First-principles data

When Zn4SSe2Te (P3m1) is calculated with PET-MAD-S 1.6 (machine-learned potential), the volume per atom is 23.4 Å^3/atom.